At the rVV10 level, HfTeHI (R3m) (sheared by +2.25% between the [1-100] and [0001] axes) (remark: doubtful) shows an electron effective mass m* of 0.50 m_e.
At the DFT-LDA level, SrBi2S4 (R-3m) shows an electron effective mass m* of 0.23 m_e.